DFT results

Co2Ga2Ge (P-3m1) by HSE06 (remark: without LO-TO splitting) => highest Γ-point phonon frequency 280 cm^-1
Lu5C (R-3m), on the lattice of Sc5C by r2SCAN (remark: without LO-TO splitting) => highest Γ-point phonon frequency 488 cm^-1
Cu3PtRh2 (Amm2), under +4.5% shear between [100] and [010] by PBEsol (remark: without LO-TO splitting) => highest Γ-point phonon frequency 248 cm^-1
Cu2GeSTe2 (Imm2), uniaxially strained by +1.5% along [001] by r2SCAN (remark: without LO-TO splitting) => highest Γ-point phonon frequency 279 cm^-1